compound	symmetry	method	result
calcium palladium gallium germanide (CaPdGaGe₂)	No. 107	r²SCAN	λ at the reflectance dip 500 nm; dip reflectivity R_dip 48 %
C16H12BClN2	P21	r²SCAN+rVV10 shifted to the HSE06 gap	principal refractive index at 589 nm (30° from a) 1.86; b-axis refractive index at 589 nm 2.05; refractive index n for 589 nm light polarised at 23° to the c axis 2.25
intermetallic TiTaRh₂	No. 123	r²SCAN	magnetization M 0.0 μB per atom
intermetallic Ba₃CaCu	No. 221	r²SCAN	spectral reflectance R(λ) at 450 nm 37 %; spectral reflectance R(λ) at 550 nm 67 %; spectral reflectance R(λ) at 633 nm 69 %; spectral reflectance R(λ) at 650 nm 67 %